F-43m ScNiSb (110) on a P-3m1 CaMg2As2 (10-11) substrate by r2SCAN+rVV10 => interface separation energy 0.943 J/m2, d_min (film–substrate) 2.62 angstrom, interface dipole 1.21 eV
I4/mcm Zr2Ni (110) on a Fm-3m Au (111) substrate by r2SCAN+rVV10 => interface separation energy 3.81 J/m2, d_min (film–substrate) 2.71 angstrom, interfacial contact potential -1.75 eV
P-3m1 ZrTe2 (0001) on a Cmcm Nb2B3 (010) substrate by r2SCAN+rVV10 => interface separation energy 1.89 J/m2, d_min (film–substrate) 2.85 angstrom, interfacial contact potential 0.870 eV
Pmn21 Cu2HgSiS4 (110) on a P63/m Ba4Ta2O9 (10-12) substrate by r2SCAN+rVV10 => interface separation energy 0.720 J/m2, d_min (film–substrate) 1.61 angstrom, interface dipole 1.87 eV
Fm-3m NbC (100) on a Fm-3m HoAs (100) substrate by r2SCAN+rVV10 => interface separation energy 1.11 J/m2, d_min (film–substrate) 2.56 angstrom, interfacial contact potential -0.316 eV
I-42m Cu2CdSnTe4 (101) on an I41/a NbO2 (100) substrate by r2SCAN+rVV10 => interface separation energy 0.845 J/m2, d_min (film–substrate) 2.10 angstrom, interface dipole 0.637 eV
R-3m Pt2Te3 (0001) on a Fm-3m MgO (100) substrate by r2SCAN+rVV10 (remark: this method failed a lab check: work of separation) => interface separation energy 0.354 J/m2
Ia-3 Gd2O3 (110) on a F-43m InP (110) substrate by r2SCAN+rVV10 => interface separation energy 0.770 J/m2, d_min (film–substrate) 2.13 angstrom, interface dipole -1.90 eV